Computed values

DLPNO-CCSD(T)/CBS//B3LYP-D4 plus ωB97M-V/SMD solvation with no outer waters and a literature proton hydration energy predicts that the aqueous equilibrium [ScCl(H2O)5]²⁺ ⇌ [ScCl(OH)(H2O)4]⁺ + H⁺ (remark: the same calculation in ωB97M-V/SMD missed its lab check; the method's mean absolute error on like measurements is 4.4 log units) has an acidity constant pK_a at 25 °C of 1.4.
r2SCAN+rVV10//rev-vdW-DF2 predicts that the reaction Al(N(CH3)2)2(Cp)* → Al(N(CH3)2)(Cp)* + N(CH3)2* on Al/Cu-terminated θ-CuAl2(101) (remark: this method puts whole depositions too far uphill; the surface itself rearranges) has an energy of reaction with all species adsorbed separately of -0.42 eV.
r2SCAN+rVV10//rev-vdW-DF2 gives the elementary step N$_2$H$_4$* → NH$_2$NH* + H* on the Ru(0001) surface precovered by 1.3 chd nm⁻² (1.59 nm² cell, chd: 1,3-cyclohexadiene) (remark: the same calculation in rev-vdW-DF2 missed its lab check on clean surfaces' barriers; the search may have missed a lower arrangement of the layer; the clean surface's cell may differ in width) a change in transition-state energy from the clean surface, with both energies relative to the gas of 0.29 eV.
DD-PBE0 on HSE06 geometries predicts that Cr on the La site in hexagonal La$_2$O$_3$ in P$\bar{3}$m1 (charge -1, spin 2, about C1 symmetry, nucleus: Cr with 4 O at 2.00 to 2.11 Å, part of the defect and with the most spin) (remark: not checked against measurements) has a C$_Q$(⁵³Cr) of -19.1 MHz.
DD-PBE0 on HSE06 geometries predicts that the O-Mg pair (O$_{\mathrm{C}}$–Mg$_{\mathrm{Si}}$) in 4H-CSi (4H polytype, charge +1, spin 1/2, on the hexagonal site of C and the quasi-cubic site of Si, about C1 symmetry, nucleus: Mg with 3 C at 2.05 to 2.16 Å and 1 O at 2.09 Å, part of the defect, 2.16 Å from the atom with the most spin) (remark: the isotropic part lacks core polarization) has an isotropic HFCC of magnesium-25 of 7.17 MHz and an anisotropic ²⁵Mg hyperfine coupling constant b (A∥ = a + 2b) of -3.35 MHz.
PBEsol ΔSCF on r2SCAN+rVV10 geometries gives a surface Zr atom (bonded to 6 O, and to Cl of the adsorbate; 1.3 Å below the adsorbate-free surface's top heavy atom; one of 2 alike) beside reacted SiH3Cl (split into SiH3 (on O) and Cl (on Zr)) on pristine monoclinic ZrO$_2$($\bar{1}$11) (coverage 0.75 per nm²) (remark: its lab check passed, but had no case like this; other products may be lower; less sure for a transition metal in a compound) a zirconium 3d5/2 core-electron binding energy shift (ΔCEBE) from the same level in the substrate of 0.05 eV.
TASK on r2SCAN geometries gives SiGe:Mg (F-43m, [Mg] = 1.5×10²¹ cm⁻³, 6.25% of the Si sublattice) (ordered alloy, periodic array of neutral dopants, at the undoped r2SCAN lattice, no spin-orbit coupling) (remark: not checked against measurements) a ΔE on doping of the lowest split VBM level of -0.838 eV, a SW of the lowest VBM sublevel of 20 %, a change in energy with doping of the next-to-lowest level arising from valence band edge splitting of 0.425 eV and a second-lowest-sublevel spectral weight of the split valence band edge E$_v$ of 77 %.
BEEF-vdW on rev-vdW-DF2 geometries predicts that an ordered monolayer of the phosphonic acid C11H26NO3P (R-PO(OH)2 → RPO3H* + ½ H2, R = 11-aminoundecyl) on bare Rh(111) (3.22 molecules per nm², 1 per cell) (remark: this kind of calculation missed its lab check; such changes were mostly too negative) has a Φ$_{coated}$ − Φ$_{uncoated}$ of -1.78 eV.
B2GP-PLYP-D3(BJ)//ωB97X-D3(BJ) predicts that the gas-phase ion-pair formation e⁻ + B(iPr)3 → B(iPr)2⁺ + iPr⁻ + e⁻ (remark: not checked against measurements) has a thermodynamic threshold energy at 0 K of 10.01 eV.
r2SCAN+rVV10 gives the ligand transfer F* + Al(C2H5)3 → C2H5* + AlF(C2H5)2, which hands C2H5 to a top Hf atom (originally bonded to 5 F and 1 O) on a-HfO$_2$ with 6.7 F/nm² (1.19 nm² cell) (remark: this method missed its lab check on barriers; a higher saddle may lie on the way; a lower path may exist; a more strongly bound state lies off this path; one patch of a glass that a learned potential made; the barrier may be largely the molecule's release from another site; the surface is metastable, as it has a lower form) a highest overall barrier between any state and a later state, with the desorption step counted of 1.94 eV.
rev-vdW-DF2 gives the reaction CH2CHCH(CH2)O* → CH2CCH(CH2)O* + H* on Ir(100) (remark: not checked against measurements) an energy of reaction with all species adsorbed separately of -0.09 eV.
HISS predicts that an O vacancy with added H and OH near the interface of SiO2 on Si0.75Ge0.25(001) strained to Si (0.3 Å into the Si0.75Ge0.25 from interface 1) (remark: one site in one model; shallow levels aren't counted; a lower structure may be missing) has a defect charge q stable over the whole Si$_{0.75}$Ge$_{0.25}$ bandgap of 0.00 e.
PBEsol on rescaled r2SCAN geometries predicts that a freestanding 2.29 nm (100) film of NZr in Fm$\bar{3}$m (10 atomic layers, 300 K, current along [011]) (remark: not checked against measurements) has a width-normalised ballistic conductance for a chemical potential shift of -0.2 eV of 28.8 G₀/nm, a width-normalised ballistic conductance for a chemical potential shift of -0.1 eV of 29.9 G₀/nm, a width-normalised ballistic conductance for a chemical potential shift of +0.1 eV of 31.8 G₀/nm and a width-normalised ballistic conductance for a chemical potential shift of +0.2 eV of 32.2 G₀/nm.
DFT-r2SCAN predicts that a Ga atom (bonded to 4 O; 3.76 Å from the defect) at an O vacancy with one H 2.6 Å away (charge -1; as H on metal; the missing O was bonded to 4 Zn; the metals nearest to the vacant site are Zn at 1.5 Å, Zn at 1.6 Å, Zn at 1.8 Å, Zn at 2.1 Å and Zn at 3.5 Å) in amorphous Ga-Zn oxide (Ga:Zn = 1:2) (remark: not checked against measurements; a learned potential made the glass; metals trap two of the electrons, and in HSE06 such forms are almost never as stable as charge +1; without the cell's charged background, about 0.2 eV higher per unit of positive charge; with the core hole its sign may differ) has an initial-state Ga 1s core-level shift (CLS) from the mean Ga binding energy in the defect-free film of -0.18 eV and a Ga 1s binding energy shift without final-state effects, relative to the same atom in the absence of the defect of -0.14 eV.
transition-state theory on r2SCAN+rVV10 gives the reaction O-GaEt2* + O3 → O-GaEt(OOOEt)* (oxidant's insertion; following O-H* + GaEt3 → O-GaEt2* + C2H6; the grafted Ga is bonded to one O and one OH of the surface) on α-cristobalite SiO$_2$(101) with 4.9 single Si-OH groups per nm² (1.63 nm² cell) (remark: not checked against measurements; a barrierless path may exist; a higher saddle may lie on the way; one determinant describes ozone poorly; the saddle covers only a later part of the step) a log₁₀ of the first-order rate constant for crossing the barrier from the start of the path, in s⁻¹, at 100 °C of 11.6, a log₁₀ of the first-order rate constant for crossing the barrier from the start of the path, in s⁻¹, at 200 °C of 11.7, a log₁₀ of the first-order rate constant for crossing the barrier from the start of the path, in s⁻¹, at 300 °C of 11.7 and a log₁₀ of the first-order rate constant for crossing the barrier from the start of the path, in s⁻¹, at 400 °C of 11.8.
DFT-r2SCAN gives an In atom (bonded to 4 O; to 5 O without the defect; 2.06 Å from the defect) at an O vacancy (charge +2; the missing O was bonded to 2 In and 1 Zn; nearest metals In at 2.1 Å, Zn at 2.4 Å, In at 3.0 Å, Zn at 3.0 Å and In at 3.2 Å) in amorphous In-Zn mixed oxide with a molar In-to-Zn ratio of 2:1 (remark: such values missed their lab check, which had only other elements; a learned potential made the glass; includes a lasting rearrangement of the glass) a ¹¹⁵In quadrupolar coupling constant C_Q of -302 MHz and a η$_Q$ of 0.26.
DFT-HSE06 predicts that an O vacancy in amorphous In-Ga-Zn oxide (In:Ga:Zn = 10:1:1) (mean over 3 sites with 3 In + 1 Zn around the O site) (remark: a learned potential made the glass; not checked against measurements) has a lowest single-hop vacancy migration barrier, charge +2 of 0.90 eV.
HSE06 on r2SCAN+rVV10 geometries gives wurtzite ZnO with 8.33% Na and 8.33% Sc on the cation sublattice (stress-free, one quasi-random Zn40Na4Sc4O48 cell, lowest unconstrained path found for polarization reversal in 48 formula units) (remark: not checked against measurements; its saddle is one of uniform reversal) a ferroelectric switching energy barrier of 69.7 meV per formula unit.
r2SCAN+rVV10 with HSE06 band edges gives a Pt interstitial defect in ordered Mg$_{0.5}$Zn$_{0.5}$Se in P$\bar{4}$m2 (an ordered alloy, with the pure elements as reservoirs) (remark: a lower state may be missing; not checked against measurements) a defect formation enthalpy with the Fermi energy at midgap of 1.78 eV and a lowest-formation-energy charge state at midgap of 0.00 e.
RPA on r2SCAN's orbitals gives an extra Ag atom in amorphous Al3O3N (charge +1, mean over cells) (remark: not checked against measurements; a learned potential made the glass; a lower path may be missing; from 1 of 2 cells) a change from r2SCAN in the barrier to migrate 10 Å from the lowest site of 0.05 eV.
RPBE//rev-vdW-DF2 gives the decomposition of surface-bound CH$_3$CH$_2$OH to surface-bound CH$_2$CH$_2$OH and H on Mo(110) with 10.7 coadsorbed O atoms per nm² (1.12 nm² cell) (remark: the layer rearranges into a lower form than its reference; the layer has a lower arrangement that the search missed; the layer rearranges into a higher form than its reference, and a lower one may exist) a reverse activation barrier from the separately adsorbed products of 0.79 eV.
HSE06 ΔSCF on r2SCAN+rVV10 geometries predicts that a surface Ga atom (bonded to 5 O; 1.8 Å below the adsorbate-free surface's top heavy atom) beside reacted SiH2Cl2 (split into SiH2 (on O) and 2 × Cl (on Ga)) on adsorbate-free β-Ga$_2$O$_3$(010) (coverage 0.73 per nm²) (remark: its lab check passed, but had no case like this; the surface is metastable, as it has a lower form; its calibration, in a metal, may not carry over; other products may be lower) has a Ga 2p3/2 core-level binding energy (CLBE, from the surface's pre-adsorption vacuum level, aligned to one measured peak) of 1123.95 eV.
LAK with a full core hole on r2SCAN geometries gives an O atom (of a hydroxyl; neighbours Ga at 1.94 Å (which has 5 O), Ga at 2.02 Å (5 O); H at 0.974 Å; 0.97 Å from the defect) at interstitial H (charge +1; as a hydroxyl; nearest metals Ga at 2.4 Å, Ga at 2.5 Å, Ga at 2.9 Å, In at 3.0 Å and Ga at 3.1 Å) in amorphous In-Ga mixed oxide with a molar In-to-Ga ratio of 1:5 (1 eV broadening, energy scale calibrated to ZnO's measured peak) (remark: not checked against measurements; a learned potential made the glass; includes a lasting rearrangement of the glass) an O K-edge absorption cross section at the 1st of 3 peaks of 1.38 Mb, an O K-edge XAS peak cross-section (peak 2 of 3) of 1.17 Mb and an O K-edge XAS peak height (absolute cross section, 3rd of 3 peaks) of 0.68 Mb.
DFT-r2SCAN predicts that the Mg-F pair (Mg$_{\mathrm{Al}}$–F$_{\mathrm{O}}$) in θ-Al$_2$O$_3$ (in its lowest form at each charge) (remark: not checked against measurements) has a defect relaxation volume for q = 0 of 5.4 Å³, a strain derivative of the formation energy in charge state 0 under tensile biaxial strain in the (001) plane of -121 meV/% and a ∂E$_{form}$/∂ε for [100] uniaxial loading with free lateral relaxation, tensile strain positive, charge 0 of -24 meV/%.
HSE06-D3(BJ)//r2SCAN+rVV10 gives the etch step (*Si)2(*SiCl)Si• + Cl2(g) → (*Si)2(*SiCl)SiCl + Cl(g) (the dangling bond taking Cl from Cl2) on (2×1)-reconstructed Si(100) surface with each dimer atom capped by a single Cl (1.18 nm² cell) (remark: this method missed its lab check on barriers; a higher saddle may lie on the way; its electronic state is in doubt; semilocal DFT tends to lower or remove radicals' barriers) an activation energy E$_a$ with respect to the adsorbed reactant state of 0.36 eV.
HSE06 on r2SCAN geometries predicts that an O atom (bonded to 3 Ga; to 1 In and 2 Ga without the defect; 3.62 Å from the defect) at interstitial H (charge +1; as a hydroxyl; nearest metals Ga at 2.3 Å, Ga at 2.5 Å, Ga at 2.5 Å, Ga at 2.9 Å and Zn at 3.0 Å) in non-crystalline In–Ga–Zn oxide with [In]:[Ga]:[Zn] = 2:3:1 (remark: such values missed their lab check; a learned potential made the glass; includes a lasting rearrangement of the glass) has a ¹⁷O C_Q of 5.18 MHz.
DFT-r2SCAN predicts that rhodium interstitial in amorphous Ta$_3$N$_5$ (charge +2, mean over cells' lowest sites) (remark: a learned potential made the glass) has an atoms-in-molecules (AIM) charge on Rh of 0.76 e and a total spin moment of the cell of 1 μB.
rev-vdW-DF2 gives the reaction Si(CH3)2(OC(CH3)(CHC(CH3)(O)))* → Si(CH3)(OC(CH3)(CHC(CH3)(O)))* + CH3* on Cu(111) a length of the breaking Si-C bond in the transition state of 2.78 Å, a magnitude of the TS imaginary frequency with the slab atoms held fixed of 121 cm^-1, a net QTAIM charge on the adsorbate in the transition state of -0.10 e and a ΔZPE‡ (forward) of -0.08 eV.
ωB97M-V/SMD//B3LYP-D4 with 12 explicit outer waters predicts that the ligand-exchange equilibrium [Pt(C$_2$H$_7$NO)(H$_2$O)$_2$]²⁺ + C$_2$H$_7$NO ⇌ [Pt(C$_2$H$_7$NO)$_2$]²⁺ + 2 H$_2$O in water (ligand, in any protonation state: ethanolamine) (remark: this method missed its lab check; the method's mean absolute error on like measurements is 2.5 log units) has a log₁₀ K$_{bind}$ (25 °C) of 11.9 and a standard Gibbs free energy of reaction at 25 °C of -68.0 kJ/mol.
HISS predicts that the oxygen vacancy with an added nitrogen atom near the interface of monoclinic HfO$_2$(001) deposited on amorphous SiO$_2$ (0.5 Å into the monoclinic HfO2 from interface 2) (remark: one site in one model; involves a charge at which the stack's own anions bond to each other; the same calculation in HSE06 missed its lab check) has a trap level E$_t$(+2/+1) above E$_V$ of monoclinic HfO$_2$ of 1.52 eV, a trap level E$_t$(+2/0) above E$_V$ of monoclinic HfO$_2$ of 1.46 eV and a trap level E$_t$(+1/0) above E$_V$ of monoclinic HfO$_2$ of 1.39 eV.
DFT-r2SCAN predicts that an In atom (bonded to 5 O; to 4 O without the defect; 3.45 Å from the defect) at interstitial H (charge -1; as H on metal; nearest metals Zn at 1.7 Å, In at 1.8 Å, Ga at 2.8 Å, In at 3.3 Å and In at 3.4 Å) in amorphous In-Ga-Zn oxide (In:Ga:Zn = 4:1:1) (remark: such values missed their lab check, which had only other elements; a learned potential made the glass; usually not the lowest form at this charge) has a ¹¹⁵In quadrupolar coupling constant C_Q of 126 MHz and a η$_Q$ of 0.74.
RPBE//rev-vdW-DF2 gives the reaction RuCl₂(CO)₃* → RuCl(CO)₃* + Cl* on Al-terminated RuAl(100) precovered with 3.7 C₂H₅ per nm² (1.07 nm² cell) (remark: the layer rearranges into a higher form than its reference, and a lower one may exist) an activation barrier relative to the adsorbed reactant of 0.60 eV and an E$_{TS}$ − E(gas-phase reactant) of -0.67 eV.